- wurtzite MgTe in P63mc, +3% biaxial strain in the (10-10) plane, other dimensions held: GGA-PBE direction-averaged hole mass mh (harmonic mean) 0.500 mₑ, energy relative to the unstrained structure 13.94 meV/atom, average in-plane normal stress (+ tensile, − compressive) 2.058 GPa
- ordered W0.5Mo0.5S1.75Se0.25 in Pm, -3% [010] uniaxial strain, lateral dimensions fixed: PBE+D3(BJ) direction-averaged hole mass mh (harmonic mean) 0.769 mₑ, energy relative to the unstrained structure 13.08 meV/atom, uniaxial tensile stress (negative in compression) -8.005 GPa
- Ba2SrZr3O9 in Cmmm: RPBE (remark: doubtful) direction-averaged hole mass mh (harmonic mean) 1.298 mₑ
- wurtzite ZnO in P63mc: GGA-PBE direction-averaged hole mass mh (harmonic mean) 0.398 mₑ, polycrystalline shear modulus in the Voigt-Reuss-Hill approximation 40.26 GPa, polycrystalline Young's modulus (Hill) 109.4 GPa, second-order elastic constant C11 185.9 GPa, second-order elastic constant C12 107.1 GPa; vs experiment: hole mass 0.59 m_e (overall value), shear modulus 44.2 GPa (zincite, polycrystal, 298 K, 99% dense, ultrasonic interferometry), Young's modulus 123 GPa (298 K, isotropic average from single-crystal elastic constants), C11 210 GPa (single crystal), C12 117 GPa (wurtzite, 298 K)